First-principles data

Q: What does HSE06 give for AlIn3P3Sb (space group Pm) (+2.4% uniaxial strain along [100], other dimensions held)?
A: The calculated smallest direct gap is 0.730 eV, the E(ε) − E(0) is 4.444 meV atom⁻¹ and the uniaxial stress (tension positive) is 2.257 GPa.

Q: What does PBEsol give for In4Sb3N (space group P-43m, #215)?
A: The crystal density is 6.055 g/cc, the nearest-neighbor distance averaged over all atoms is 2.460 Å, the lattice parameter a is 6.127 Å, the mean separation ⟨d⟩ between antimony and its 4 closest neighbors is 2.814 Å and the mean separation ⟨d⟩ between nitrogen and its 4 closest neighbors is 2.247 Å.

Q: What does SevenNet-0 (machine-learned potential) give for Lu3GaN (space group Pm-3m, #221)?
A: The polycrystalline longitudinal sound velocity is 3.741 km s⁻¹, the aggregate shear-wave velocity VS is 1.975 km s⁻¹ and the Debye temperature ΘD from the average sound velocity is 243.8 K.

Q: What does PBEsol give for YPdCd4 (space group F-43m, #216)?
A: The formation enthalpy is -0.2 eV atom⁻¹.